compound & space group & system & theory & remark & result \\
\hline
NaLiZrSe3 & #12 & biaxial ε_∥ = +0.8%, (001) plane & r2SCAN & - & min. optical phonon freq. at Γ (imag. as negative) 65.46 cm-1 \\
V4W & #166 & - & r2SCAN & - & DOS near E_F (about ±0.2 eV) 1.373 states/eV per atom \\
ordered In0.375Ga0.375Al0.25As & #160 & - & PBEsol & - & min. optical phonon freq. at Γ (imag. as negative) 25.61 cm-1; lattice thermal conductivity (κ_xx + κ_yy + κ_zz)/3 at 300 K 12.59 W/m-K; lattice thermal conductivity perpendicular to the c axis at 300 K 14.85 W/m-K; c-axis κ_lat at 300 K 8.061 W/m-K; isotropic average of the lattice thermal conductivity tensor at 300 K in the absence of isotopic disorder 12.66 W/m-K \\
In2AlNSb2 & #119 & - & HSE06 & doubtful: the cell is unstable against strain in DFT & C44 33.44 GPa; Hill-averaged Poisson ratio 0.309; calculated Vickers hardness (empirical relation) 4.354 GPa; isotropic aggregate V_P 4.322 km/s; v_t (polycrystal) 2.271 km/s; θ_D from the mean sound velocity 257.0 K \\
Sc4LiMg & P-1 & - & PBEsol & - & polycrystalline shear modulus in the Voigt-Reuss-Hill approximation 25.61 GPa; polycrystalline Young's modulus (Hill) 64.94 GPa; Hill-averaged Poisson ratio 0.268; isotropic aggregate V_P 5.572 km/s; v_t (polycrystal) 3.138 km/s; θ_D from the mean sound velocity 368.4 K \\
Pd2AuZn3 & P4/mmm & +1% biaxial strain in the (001) plane & optB86b-vdW & - & DOS near E_F (about ±0.2 eV) 0.315 states/eV per atom; strain energy E_s 0.442 meV atom⁻¹; average in-plane stress (σ_xx + σ_yy)/2 (tensile > 0) 0.668 GPa \\
Zn6S3Se2Te & #156 & biaxial ε_∥ = +0.75%, (0001) plane & Stillinger-Weber (force field) & - & strain energy E_s 1.364 meV atom⁻¹; average in-plane stress (σ_xx + σ_yy)/2 (tensile > 0) 1.291 GPa \\
ordered Zr0.5Ti0.5Te3 & #6 & - & rVV10 & - & lattice constant a 6.014 Å; unit-cell edge length b 3.883 Å; c-axis length 10.19 Å; mass density 6.366 g/cm3; average nearest-neighbor distance 2.907 Å; conventional unit cell angle β 97.45 degrees \\
Zn6SeTe5 & #146 & - & r2SCAN & - & electron band mass 0.13 m_0 \\
ZrTiRu & I4mm & - & r2SCAN & - & ρλ perpendicular to the c-axis 8.218 10⁻¹⁶ Ω m²; ρλ along the c-axis 19.18 10⁻¹⁶ Ω m² \\
ordered PbSi0.5Ge1.5 & #8 & at p = 2 GPa & PET-OMat-S (machine-learned potential) & without LO-TO splitting & maximum zone-center phonon frequency (no LO-TO splitting) 362 cm-1 \\
FeMn4 & #87 & - & HSE06 & not the ground state; doubtful & mean atomic volume 10.2 A^3/atom \\